Simulation summary

Task: estimate the HSE06 on r2SCAN geometries result for an O atom (bonded to 1 In and 2 Ga; 2.97 Å from the defect) (the lower in coupling of 2 such) at an O vacancy holding one H (charge +1; as H on metal; the missing O was bonded to 2 In and 1 Ga; nearest metals Ga at 1.8 Å, In at 2.2 Å, In at 3.0 Å, Ga at 3.7 Å and Ga at 3.7 Å) in amorphous InGaZnO4 (a-InGaZnO4) (remark: such values missed their lab check; a learned potential made the glass).
Answer: ¹⁷O NMR quadrupolar coupling parameter C_Q 5.27 MHz